Compound, Symmetry, System, Theory, Remark, Result
rutile iridium dioxide(001) surface, -, 8.0 Å thick film, rVV10, doubtful: it includes the strain energy of another functional's geometry, specific surface energy 2.75 J m⁻²
Al2In2Sb3N, Cmm2, -, DFT (r2SCAN), -, cell volume per atom 26.0 Å³ per atom
alpha-cristobalite-like CO2, P41212, "(100) surface, 6.1 Å film", DFT-PBE, -, electron affinity χ 4.48 eV
CuNiSeTe, R3m, "(11-20) surface, 5.5 Å film", DFT-PBEsol, -, ⟨dNN⟩ 2.411 Å; film thickness (nucleus to nucleus) 3.514 Å; smallest interatomic separation 2.304 Å
GaAlS3, C2/m, -, DFT-PBEsol, -, G_VRH 42.24 GPa; polycrystalline Young's modulus (Hill) 107.5 GPa; Poisson's ratio (Voigt–Reuss–Hill average) 0.273; longitudinal sound velocity vl (polycrystalline) 6.276 km s⁻¹; transverse wave speed cT in a polycrystalline solid 3.507 km s⁻¹
Ga6Te3SeS2, -, sheet, DFT (LDA), -, calculated electronic band gap 1.67 eV
CuInO2 (copper indium oxide), R3m, "(11-20) slab, 5.1 Å thick film", DFT (r2SCAN), -, DOS near EF (about ±0.2 eV) 0.372 states/eV per atom
GaNbO4 (gallium orthoniobate), I-4m2, -, DFT-PBEsol, -, formation energy per atom -2.33 eV atom⁻¹
ordered MoS1.5Se0.5, C2/m, -, HSE06@PBE, -, calculated minimum direct energy gap 1.882 eV
β-gold monoselenide(010) surface, -, 5.6 Å thick film, DFT (r2SCAN), doubtful: it includes the strain energy of another functional's geometry, specific surface energy 0.82 J m⁻²
VCoNiSi3, R3m, -, DFT-PBE, doubtful: it includes the strain energy of another functional's geometry, formation energy per atom -0.42 eV atom⁻¹
WMo2S2Se4, Cm, "2D sheet, thickness 1 layer", PBE+D3(BJ), -, mh* (harmonic average over directions) 0.577 m0
Na2LiCo3O6(100) surface, C2/m, 6.3 Å thick film, PET-OMAD-S (machine-learned potential), -, specific surface energy 0.86 J m⁻²
Fe2B, I4/mcm, "neutral Fe-on-B antisite, 24-atom cell, Fe-rich", MACE-MPA-0 (machine-learned potential), -, defect formation enthalpy ΔHf 1.58 eV
Hf2ZrSSe5, Cm, "2D sheet, 2 layers thick", HSE06@PBE, -, calculated minimum direct energy gap 1.633 eV
hexagonal NiSe, P63/mmc, "(10-10) surface, 6.3 Å film", PW91, -, specific surface energy 0.60 J m⁻²
GeCSi6, Pm, -, PET-OMat-S (machine-learned potential), -, cell volume per atom 17.9 Å³ per atom
Mo (molybdenum), Im-3m, "(111) slab, 12.8 Å thick film", DFT-PBE, -, ⟨dNN⟩ 2.622 Å; film thickness (nucleus to nucleus) 11.34 Å; smallest interatomic separation 2.474 Å
Li7Mg, P-6m2, "neutral Li vacancy (site 3 of 3), 48-atom cell", DFT-PBEsol, -, average outward movement of the atoms coordinating the defect site -0.034 Å; greatest distance moved by any host atom 0.092 Å
rhombohedral indium zinc sulfide, R3m, "neutral V_Zn defect, calculated in a cell of 28 atoms", PBE+D3(BJ), -, average outward movement of the atoms coordinating the defect site 0.139 Å; greatest distance moved by any host atom 0.214 Å
Fe2RhCo(110) surface, P4/mmm, 4.1 Å thick film, DFT-PBEsol, -, DOS near EF (about ±0.2 eV) 0.719 states/eV per atom; spin polarization near the Fermi level -52.68 %; largest local spin magnetic moment μ_spin 2.968 μ_B
CuAl2S4, -, "Sn_Al defect (4-fold site) in a sheet, 1 in every 8 substituted", AM05, doubtful, work function 6.59 eV
TaNbCN, P3m1, "O_N defect, doped with 11.1% oxygen", DFT-PBEsol, -, DOS near EF (about ±0.4 eV) 0.469 states/eV per atom
SbAs3, R-3m, -, DFT-PBE, -, "mixing enthalpy (reference states: Sb and As, both in space group R-3m) 9.859 meV atom⁻¹"